Computed values

formula	symmetry	system	method	surface energy [J/m2]
monoclinic Ga2SSeTe(010) slab	Cm, no. 8	t_film = 7.8 Å	DFT-PBEsol	0.33